DFT results

| Formula | Space group | System | Method | Remark | Density of states within about 0.4 eV of the Fermi energy [states/eV per atom] |
|---|---|---|---|---|---|
| Ga2Al3N4P | R3m | - | DFT-PBEsol | doubtful: it relaxed to a cell whose proportions differ from the given one's by over 8% | 0.093 |
| Ru$_{9}$Zn$_{7}$Sb$_{8}$ | Fm$\bar{3}$m | - | OFR2 | - | 0.636 |
| Ba$_{2}$MgAg$_{2}$ | P4/mbm | Al$_{\mathrm{Mg}}$, 1 of 6 replaced | mBEEF | - | 0.677 |
| HfTiMoNi | P4mm | neutral Hf vacancy, 32-atom cell | DFT-r2SCAN | - | 0.878 |
| Pd$_{5}$Au$_{6}$ | C2/m | Cu$_{\mathrm{Pd}}$ (next to 6 Au and 6 Pd), 1 of 15 replaced | HSE12 | - | 0.292 |
| Co$_{2}$Ga$_{2}$Sn | P$\bar{3}$m1 | - | DFT-HSE06 | - | 0.501 |
| Nb$_{2}$MoN$_{3}$ | P$\bar{6}$m2 | O$_{\mathrm{N}}$ (site 2 of 3), 1 of 24 replaced | DFT-HSE06 | doubtful: the cell isn't fully relaxed | 0.349 |
| Sc$_{2}$ZrAl$_{6}$ | P6/mmm | V$_{\mathrm{Zr}}^{×}$, calculated in a cell of 54 atoms | DFT-PBEsol | - | 0.393 |
| La$_{4}$IrO$_{7}$ | C2/m | - | DFT-PBEsol | - | 0.196 |
| Zr$_{3}$Nb$_{2}$MoN$_{6}$ | P$\bar{6}$m2 | W$_{\mathrm{Nb}}$, 1 of 8 replaced | DFT-PBEsol | - | 0.430 |
| Ca$_{2}$PdCuP$_{2}$ | P$\bar{6}$m2 | O$_{\mathrm{i}}^{×}$, calculated in a cell of 24 atoms | AM05 | - | 0.230 |
| Hf$_{2}$Ta$_{3}$Nb$_{2}$C$_{7}$ | R$\bar{3}$m | Si$_{\mathrm{C}}$ (next to 3 Nb and 3 Ta), Si doping level: 14.3% | AM05 | - | 0.416 |
| AgAu$_{7}$CuSn$_{2}$ | Cm | - | WC | - | 0.317 |
| Ga$_{3}$AlP$_{2}$Sb$_{2}$ | R3m | Zn$_{\mathrm{Ga}}$ (site 1 of 3), 1 of 12 replaced | DFT-PBEsol | - | 0.108 |
| AlB$_{2}$ (aluminum diboride) | P6/mmm | Pd$_{\mathrm{Al}}$, 1 of 24 replaced | WC | - | 0.134 |
| NbMoSe4 | R3m | neutral Nb interstitial, 24-atom cell | HSE06+D3(BJ) | - | 0.287 |